Computed values

* amorphous-phase InGaZnO<sub>4</sub>, In atom (with a share of the trapped electrons; neighbours O at 2.10, 2.13, 2.15 and 2.20 Å; nearest metal Ga at 2.97 Å; 3.29 Å from the defect) at interstitial H (charge -1; as a hydroxyl; nearest metals Zn at 2.4 Å, Ga at 2.4 Å, Zn at 2.7 Å, In at 3.1 Å and In at 3.3 Å): r²SCAN (remark: not checked against measurements; a learned potential made the glass; metals trap two of the electrons, and in HSE06 such forms are almost never as stable as charge +1; includes a lasting rearrangement of the glass; without the cell's charged background, about 0.2 eV higher per unit of positive charge; with the core hole its sign may differ) initial-state chemical shift of the In 1s binding energy from its mean in the defect-free film 0.18 eV, ΔE<sub>B</sub>(In 1s, initial state) with respect to the same site in the defect-free cell 0.58 eV